First-principles data

Rb2CaThSe4 (rubidium calcium thorium selenide) (No. 10) / r²SCAN+rVV10 / hole effective mass at 19° from [101] 0.99 mₑ / effective mass of holes in the b direction 1.2 mₑ / hole effective mass at 12° from [10−1] 3.6 mₑ
Ca2ClCuO2 (No. 166) / r²SCAN / m_e* in the ab plane 0.95 mₑ / electron m* (∥ c) 6.8 mₑ
brownmillerite Ca2GaMnO5 (No. 62) / r²SCAN+U / incompressibility 137 GPa
BrCGd2 (No. 194) / r²SCAN / L* value 55 / CIE 1976 a* coordinate 5 / CIELAB b* (+ yellow, − blue) -9 / chroma C* 10
C13H16N2O5 (P-1) / r²SCAN+rVV10 / hole eff. mass (7° from a) 13 mₑ / hole effective mass at 12° from [011] 18 mₑ
RbScVCl6 (P-31c) / r²SCAN+U+rVV10 / separation of the two highest valence bands in the VBM spin channel 0.00 eV / energy separation between the spin-up and spin-down valence-band maxima 2.40 eV
HfVCr4 (F-43m) / r²SCAN / real part of the dielectric function at 633 nm -0.72 / absorptive part ε_2 of the complex permittivity for 633 nm light 54
AsBiI2Sr4 (No. 10) / r²SCAN shifted to the HSE06 gap+SOC / calculated absorption threshold measured from the band-gap energy 0.30 eV / energy at which direct absorption first reaches 10 per micrometre 2.35 eV / α_direct at λ = 589 nm 6.9 per μm / ideal solar cell efficiency for a 0.5 μm thick absorber with direct absorption only 26.2 %